Computed values

crystal  space group  case  method  remark  result
AlN(10-10) with one NH2 on each surface Al atom and one H on each surface N atom  -  B atom (bonded to 3 Cl, and to N of the surface) of intact adsorbed BCl3, θ = 1.08 nm⁻²  r²SCAN on r²SCAN+rVV10 geometries  -  Bader charge of B (ground state) 2.09 e; Bader charge of B (with the core hole, counting its charge) 0.73 e; adsorbate's gain of Bader electrons with the core hole (which overstates the charge transfer) 0.59
hydroxylated β-Ga2O3(010), with 5.8 terminal OH and 5.8 bridging OH per nm²  -  reaction O-Sn(tBu)(NMe2)2* + H2O → O-Sn(tBu)(NMe2)(OH)* + HNMe2 (co-reactant's ligand exchange; following O-H* + Sn(tBu)(NMe2)3 → O-Sn(tBu)(NMe2)2* + HNMe2; the grafted Sn is bonded to one O and one OH of the surface), 1.37 nm² cell  r²SCAN+rVV10  -  Bader charge of the reacting Sn atom at the transition state 2.07 e; Bader charge of the reacting N atom at the transition state -1.20 e
amorphous In-Ga oxide (In:Ga = 1:1)  -  In atom (bonded to 7 O; 3.31 Å from the defect) at an O vacancy (charge +2; the missing O was bonded to 2 In and 1 Ga; nearest metals In at 1.9 Å, In at 2.3 Å, Ga at 2.6 Å, Ga at 3.1 Å and In at 3.2 Å)  LAK on r²SCAN geometries  such values missed their lab check, which had only other elements; a learned potential made the glass  quadrupole coupling C_Q of ¹¹⁵In -99 MHz
monoclinic HfO2  P21/c  Y on Hf's site next to interstitial H, net spin 1 μB at charge -1 and 0 μB at charge -2, in a metastable form at charge -1  HISS  one charge is never the lowest (negative U); the pair isn't bound at some charges; the host also self-traps holes; such values missed their lab check  emission width at 0 K (hole capture at charge -2) 0.57 eV
amorphous 1:3:6 indium-gallium-zinc oxide  -  O atom (bonded to 1 In, 2 Ga and 1 Zn; 3.91 Å from the defect) at interstitial H (charge +1; as a hydroxyl; nearest metals Ga at 2.2 Å, Zn at 2.3 Å, Zn at 2.3 Å, Zn at 2.7 Å and Zn at 2.8 Å)  LAK on r²SCAN geometries  such values missed their lab check; a learned potential made the glass; includes a lasting rearrangement of the glass  quadrupole coupling C_Q of ¹⁷O 2.79 MHz
Ge–O bond-breaking reaction between HF2⁻ and GeF3-OSi(OH)3 (germanium silicate in the cluster approximation) under aqueous conditions  -  associative pathway, 3 additional explicit waters, etchant concentration 1 mol/L  ωB97M-V/SMD//B3LYP-D4  this method missed its lab check  gas-phase electronic part of the Gibbs energy barrier at 25 °C 40.4 kJ/mol; continuum solvation part of the Gibbs energy barrier at 25 °C 4.6 kJ/mol; zero-point part of the Gibbs energy barrier at 25 °C -4.8 kJ/mol; thermal enthalpy part of the Gibbs energy barrier at 25 °C 1.8 kJ/mol; entropic (-TΔS) part of the Gibbs energy barrier at 25 °C -5.1 kJ/mol
amorphous 2:3:1 indium-gallium-zinc oxide  -  Zn atom (bonded to 4 O; to 5 O without the defect; 2.15 Å from the defect) at an O vacancy holding one H (charge +1; as H on metal; the missing O was bonded to 2 Ga and 1 Zn; nearest metals Ga at 1.7 Å, Zn at 2.2 Å, Ga at 2.2 Å, Zn at 2.8 Å and Ga at 3.2 Å)  LAK on r²SCAN geometries  such values missed their lab check; a learned potential made the glass; includes a lasting rearrangement of the glass  quadrupole coupling C_Q of ⁶⁷Zn 9.3 MHz
HfSiO4  I41/amd  Cd on Hf's site  HSE06  this charge state isn't settled  distance from the Cd atom to its nearest neighbour, O (charge +2) 2.05 Å; displacement of the Cd atom from the lattice site (charge +2) 0.35 Å; distance from the Cd atom to its nearest neighbour, O (charge 0) 2.14 Å; displacement of the Cd atom from the lattice site (charge 0) 0.24 Å; distance from the Cd atom to its nearest neighbour, O (charge -2) 2.21 Å; displacement of the Cd atom from the lattice site (charge -2) 0.00 Å
the second transition state in the aqueous cleavage of the Sn-O bond of Sn(OH)3-OSn(OH)3 (a cluster model of SnO2) by H3PO4  -  no further explicit waters, etchant at 1 mol/L, a path on which the metal first binds the new group; at this point: Sn-O forms and H transfer  B3LYP-D4/C-PCM  -  Sn-O distance (bond to the leaving group) 2.154 Å; magnitude of the imaginary frequency 103 cm-1; Sn-O distance (forming bond) 2.665 Å; angle between the forming bond and the bond to the leaving group 65 degrees
the aqueous oxidation of the Si-Si bond of Si(SiH3)2F-SiH3 (a cluster model of silicon) by H2O2 with F⁻  -  3 further explicit waters, etchant at 1 mol/L, its parts already together, multistep oxidation  r²SCAN-D4/SMD//B3LYP-D4  this method missed its lab check  Gibbs energy of the reactant complex relative to the separated reactants (25 °C) 4.5 kJ/mol; Gibbs energy of the first transition state relative to the separated reactants (Si-O forms and H transfer, 25 °C) 22.3 kJ/mol; Gibbs energy of the intermediate relative to the separated reactants (adduct, 25 °C) 19.2 kJ/mol; Gibbs energy of the second transition state relative to the separated reactants (Si-O forms, Si-Si breaks, O-O breaks and 2 H transfers, 25 °C) 10.7 kJ/mol; Gibbs energy of the product complex relative to the separated reactants (25 °C) -509.4 kJ/mol
As1 In1  F-43m  fully relaxed (110)[001] shear deformation  RPBE  the same calculation in r2SCAN missed its lab check  ideal shear strength (first peak of the true stress) 7.35 GPa
monoclinic HfO2, space group P21/c, with Sc on 6.25% and V on 6.25% of cation sites  -  relaxed lattice parameters and positions (zero stress), one Hf28Sc2V2O64 SQS, no configurational averaging  r²SCAN+rVV10  -  mean static permittivity (at fixed strain) 20.8; lowest principal static permittivity (at fixed strain) 15.1; middle principal static permittivity (at fixed strain) 22.6; highest principal static permittivity (at fixed strain) 24.8